DFT results

Q: What does r2SCAN give for the 24 Zn atoms in InGaZnO₄ (amorphous, low density, 5.53 g/cm³) (quenched sample no. 8, free of defects) (remark: such values missed their lab check; a learned potential made the glass)?
A: The overall mean magnitude of the ⁶⁷Zn NMR quadrupolar coupling C_Q is 23.3 MHz, the mean absolute ⁶⁷Zn quadrupolar coupling constant C_Q over the 20 sites coordinated by 4 O atoms is 23.4 MHz and the mean absolute ⁶⁷Zn quadrupolar coupling constant C_Q over the 3 sites coordinated by 5 O atoms is 14.9 MHz.